Calculated properties

Within r2SCAN+rVV10+SOC, the (110) surface of W2IrPt (space group P4/mmm) (9.6 Å film) is found to have a surface energy of 3.74 J/m2.

A (10-10)-oriented surface of trigonal Y3PTe2 (space group P-3m1) (14.3 Å thick layer) was studied in AM05 (remark: doubtful: it includes the strain energy of another functional's geometry), where its surface energy equals 1.17 J/m2.

A (100)-oriented surface of orthorhombic silver copper sulfide (space group Pnma) (7.9 Å thick layer) was studied in r²SCAN, where its surface energy equals 0.69 J/m2.

Within r²SCAN, the (010) surface of ZrTaC2 (space group C2/m) (6.4 Å film) is found to have a surface energy of 3.43 J/m2.

Within PBEsol+U, the (11-20) surface of NaFeO6I (space group P312) (5.0 Å film) (remark: doubtful: it includes the strain energy of another functional's geometry) is found to have a surface energy of 0.76 J/m2.

The (010) surface of Pb3Zn2S5 (space group C2/m) (6.1 Å film) was studied in GGA-PBEsol, where its surface energy equals 0.44 J/m2.

A (001)-oriented surface of tetragonal MgZrSb (space group I4/mmm) (22.1 Å thick layer) was studied in MS-B86bl (remark: doubtful: it includes the strain energy of another functional's geometry), where its surface energy equals 0.51 J/m2.

Within HSE, a (100)-oriented surface of monoclinic K2HOCl (space group P21/m) (12.1 Å thick layer) is found to have a surface energy of 0.19 J/m2.

Within GGA-PBEsol, a (110)-oriented surface of orthorhombic Pd2Ni (space group Immm) (10.8 Å thick layer) is found to have a surface energy of 1.76 J/m2.

A (0001)-oriented surface of trigonal tin ditelluride (space group P-3m1) (11.4 Å thick layer) was studied in GGA-PBEsol, where its surface energy equals 0.19 J/m2.

The (110) surface of Zr2Pd2AlSb (space group I-42d) (11.0 Å film) was studied in HISS+SOC (remark: doubtful: it includes the strain energy of another functional's geometry), where its surface energy equals 1.91 J/m2.

A (110)-oriented surface of tetragonal ordered Ba0.5Sr0.25Ca0.25 (space group P4mm) (10.1 Å thick layer) was studied in GGA-PBEsol, where its surface energy equals 0.40 J/m2.

Within SG4, a (001)-oriented surface of tetragonal Ba2InO4 (space group I4/mmm) (19.8 Å thick layer) (remark: doubtful: it includes the strain energy of another functional's geometry) is found to have a surface energy of 0.51 J/m2.

Within DFT-LDA, a (010)-oriented surface of monoclinic Li3AlGa2O6 (space group Cm) (13.8 Å thick layer) (remark: doubtful: it includes the strain energy of another functional's geometry) is found to have a surface energy of 1.07 J/m2.

Within GGA-PBEsol, the (101) surface of Ti4Ru5Ge (space group P4/mmm) (11.9 Å film) is found to have a surface energy of 3.05 J/m2.

Within PET-OMat-S (machine-learned potential), a (010)-oriented surface of orthorhombic CdZn4Se3Te2 (space group Imm2) (6.3 Å thick layer) is found to have a surface energy of 0.27 J/m2.

Within HISS, a (010)-oriented surface of monoclinic AgBi2Se3Cl (space group P21/m) (4.1 Å thick layer) (remark: doubtful: it includes the strain energy of another functional's geometry) is found to have a surface energy of 0.19 J/m2.

Within GGA-PBEsol, the (11-20) surface of YSiO (space group R-3m) (9.4 Å film) is found to have a surface energy of 1.44 J/m2.

The (11-20) surface of Ba2AuP (space group R-3m) (9.3 Å film) was studied in r2SCAN+D3(BJ) (remark: doubtful: it includes the strain energy of another functional's geometry), where its surface energy equals 0.69 J/m2.

Within GGA-PBEsol, a (10-10)-oriented surface of hexagonal TiCoAl (space group P63/mmc) (7.2 Å thick layer) is found to have a surface energy of 2.52 J/m2.

Within r²SCAN, a (11-20)-oriented surface of trigonal BaZrPd2Sb2 (space group P-3m1) (4.6 Å thick layer) is found to have a surface energy of 0.89 J/m2.

Within GGA-PBEsol, the (100) surface of CaAgAsO4 (space group I-4) (11.1 Å film) is found to have a surface energy of 0.44 J/m2.

A (110)-oriented surface of monoclinic Ca2Ge3O8 (space group C2/m) (5.1 Å thick layer) was studied in r2SCAN+D3(BJ)-ATM, where its surface energy equals 1.02 J/m2.

A (100)-oriented surface of tetragonal CaIr2SiGe (space group I4mm) (8.2 Å thick layer) was studied in PET-OMat-S (machine-learned potential), where its surface energy equals 1.58 J/m2.

Within HSEsol+SOC, the (110) surface of BaIrIn2 (space group Cmcm) (8.2 Å film) (remark: doubtful: it includes the strain energy of another functional's geometry) is found to have a surface energy of 1.00 J/m2.

Within HSE, a (110)-oriented surface of orthorhombic Rb2PdF3Br (space group Amm2) (7.2 Å thick layer) (remark: doubtful: the cells may differ in a second way, such as a distortion that only some of them made, so their differences needn't come from the stated change) is found to have a surface energy of 0.17 J/m2.

A (100)-oriented surface of tetragonal Nb3Si2 (space group P4/mbm) (16.8 Å thick layer) was studied in r2SCAN+SOC (remark: doubtful: it includes the strain energy of another functional's geometry), where its surface energy equals 2.57 J/m2.

The (10-11) surface of Ag4Sn2Se5 (space group R-3m) (3.6 Å film) was studied in BLYP (remark: doubtful: it includes the strain energy of another functional's geometry), where its surface energy equals 0.13 J/m2.

Within MACE-MPA-0 (machine-learned potential), a (100)-oriented surface of orthorhombic perovskite NaOsO3 (8.0 Å thick layer) is found to have a surface energy of 1.02 J/m2.

The (100) surface of V4Rh5 (space group I4/mmm) (8.0 Å film) was studied in HSE (remark: doubtful: it includes the strain energy of another functional's geometry), where its surface energy equals 2.63 J/m2.

A (001)-oriented surface of monoclinic Au3Ag2In (space group P2/m) (12.8 Å thick layer) was studied in optB88-vdW (remark: doubtful: it includes the strain energy of another functional's geometry), where its surface energy equals 0.81 J/m2.

A (11-20)-oriented surface of trigonal CaY2Te3 (space group P-3m1) (6.5 Å thick layer) was studied in GGA-PBEsol, where its surface energy equals 0.78 J/m2.